First-principles data

According to HSE06, indium substituting for hafnium near the interface of amorphous HfO2 on amorphous InGaZn4O7 (0.7 Å deep in the a-HfO2 layer measured from interface 1, bonded to 5 O) (remark: one site in one model; a metastable level; involves a charge at which the stack's own anions bond to each other; this method missed its lab check) has a +1/0 CTL referenced to the VBM of amorphous InGaZn4O7 of 1.64 eV, a separation between the amorphous InGaZn4O7 conduction-band edge and the +1/0 trap level, E_C − E_t of 0.84 eV, a +1/0 CTL referenced to the VBM of amorphous HfO2 of 1.36 eV and a separation between the amorphous HfO2 conduction-band edge and the +1/0 trap level, E_C − E_t of 4.19 eV.

At the TASK level, N_O + H near the interface of amorphous Al2O3 on amorphous InGaZn4O7 (6.4 angstroms inside the InGaZn4O7 (amorphous) from interface 1) (remark: one site in one model; a metastable level in HSE06; the glass itself may hold the carrier; includes a wider rearrangement of the stack; the same calculation in HSE06 missed its lab check) shows a +4/+3 CTL referenced to the VBM of amorphous InGaZn4O7 of 0.39 eV.